Computed values

Calculations on Ni3MgO4 (Pm-3m) with r2SCAN yield an E_form of -1.64 eV atom⁻¹.
Calculations on cubic tin dioxide (Pa-3) with r2SCAN yield an E_form of -1.77 eV atom⁻¹. In experiments on SnO2 (tetragonal, P42/mnm), the formation enthalpy is -580.7 kJ/mol, or -2.006 eV/atom (298 K).
Calculations on Be2Si7S16 (I-42m) with HSE06 yield an E_form of -0.79 eV atom⁻¹.
With HSE06, we obtain for SnCu2SiS4 (P31) an E_form of -0.53 eV atom⁻¹.